Calculated properties

1. NbCu2Al (P63/mmc): PET-OMat-S (machine-learned potential) C44 63.73 GPa, polycrystalline Poisson's ratio ν (Hill average) 0.321, v_L (polycrystal) 5.676 km/s, transverse acoustic velocity v_T in polycrystalline form 2.917 km/s, Debye temperature derived from elastic moduli 398.9 K
2. Sn3PtNi12 (P4/mmm, no. 123): MACE-MPA-0 (machine-learned potential) C44 104.5 GPa, polycrystalline Poisson's ratio ν (Hill average) 0.302, v_L (polycrystal) 5.276 km/s, transverse acoustic velocity v_T in polycrystalline form 2.807 km/s, Debye temperature derived from elastic moduli 399.9 K
3. Li2MgCdBi2 (P-4m2): LDA C44 24.31 GPa, polycrystalline Poisson's ratio ν (Hill average) 0.275, v_L (polycrystal) 3.280 km/s, transverse acoustic velocity v_T in polycrystalline form 1.829 km/s, Debye temperature derived from elastic moduli 206.6 K
4. LaIr2In9 (P6/mmm, no. 191): MACE-MPA-0 (machine-learned potential) C44 25.68 GPa, polycrystalline Poisson's ratio ν (Hill average) 0.378, v_L (polycrystal) 3.199 km/s, transverse acoustic velocity v_T in polycrystalline form 1.419 km/s, Debye temperature derived from elastic moduli 165.1 K
5. ordered Mg0.25Zn0.75Te (P-43m, no. 215): HISS C44 29.22 GPa, polycrystalline Poisson's ratio ν (Hill average) 0.300, v_L (polycrystal) 3.894 km/s, transverse acoustic velocity v_T in polycrystalline form 2.081 km/s, Debye temperature derived from elastic moduli 223.4 K
6. B4NP2As (P3m1, no. 156): GFN1-xTB (tight binding) C44 109.2 GPa, polycrystalline Poisson's ratio ν (Hill average) 0.249, calculated Vickers hardness (empirical relation) 17.21 GPa, v_L (polycrystal) 9.575 km/s, transverse acoustic velocity v_T in polycrystalline form 5.532 km/s, Debye temperature derived from elastic moduli 826.8 K
7. Nb2ZnAl3 (R-3m, no. 166): MACE-MPA-0 (machine-learned potential) C44 80.26 GPa, polycrystalline Poisson's ratio ν (Hill average) 0.268, v_L (polycrystal) 6.818 km/s, transverse acoustic velocity v_T in polycrystalline form 3.838 km/s, Debye temperature derived from elastic moduli 506.9 K
8. Cd5OSe4 (I-4m2, no. 119): MACE-MPA-0 (machine-learned potential) C44 17.25 GPa, polycrystalline Poisson's ratio ν (Hill average) 0.372, v_L (polycrystal) 3.363 km/s, transverse acoustic velocity v_T in polycrystalline form 1.520 km/s, Debye temperature derived from elastic moduli 170.6 K
9. VMoFe (P4/nmm, no. 129): MACE-MPA-0 (machine-learned potential) C44 96.18 GPa, polycrystalline Poisson's ratio ν (Hill average) 0.331, v_L (polycrystal) 6.947 km/s, transverse acoustic velocity v_T in polycrystalline form 3.493 km/s, Debye temperature derived from elastic moduli 487.8 K
10. In6PAs5 (R3, no. 146): GFN1-xTB (tight binding) C44 12.41 GPa, polycrystalline Poisson's ratio ν (Hill average) 0.366, calculated Vickers hardness (empirical relation) 2.415 GPa, v_L (polycrystal) 3.720 km/s, transverse acoustic velocity v_T in polycrystalline form 1.712 km/s, Debye temperature derived from elastic moduli 189.7 K
11. Ti3Co2Ga3 (P-62m, no. 189): PET-OMat-S (machine-learned potential) C44 91.93 GPa, polycrystalline Poisson's ratio ν (Hill average) 0.265, v_L (polycrystal) 5.795 km/s, transverse acoustic velocity v_T in polycrystalline form 3.275 km/s, Debye temperature derived from elastic moduli 444.8 K
12. AgZnTe2 (I-42d, no. 122): PET-OMat-S (machine-learned potential) C44 3.84 GPa, polycrystalline Poisson's ratio ν (Hill average) 0.453
13. CrPt9Au2 (P4/mmm, no. 123): r2SCAN (remark: doubtful) C44 69.03 GPa, polycrystalline Poisson's ratio ν (Hill average) 0.380, v_L (polycrystal) 4.031 km/s, transverse acoustic velocity v_T in polycrystalline form 1.773 km/s, Debye temperature derived from elastic moduli 239.2 K
14. UCoP2 (I4/mmm, no. 139): PET-OMat-S (machine-learned potential) C44 104.6 GPa, polycrystalline Poisson's ratio ν (Hill average) 0.264, v_L (polycrystal) 4.766 km/s, transverse acoustic velocity v_T in polycrystalline form 2.701 km/s, Debye temperature derived from elastic moduli 358.7 K
15. La2Au6Al (P-3m1, no. 164): PET-MAD-S 1.6 (machine-learned potential) C44 22.80 GPa, polycrystalline Poisson's ratio ν (Hill average) 0.415, v_L (polycrystal) 3.015 km/s, transverse acoustic velocity v_T in polycrystalline form 1.151 km/s, Debye temperature derived from elastic moduli 139.6 K
16. InGa3Al3Sb7 (R3m, no. 160): PET-OMAD-S (machine-learned potential) C44 22.49 GPa, polycrystalline Poisson's ratio ν (Hill average) 0.270, calculated Vickers hardness (empirical relation) 3.871 GPa, v_L (polycrystal) 4.019 km/s, transverse acoustic velocity v_T in polycrystalline form 2.256 km/s, Debye temperature derived from elastic moduli 241.6 K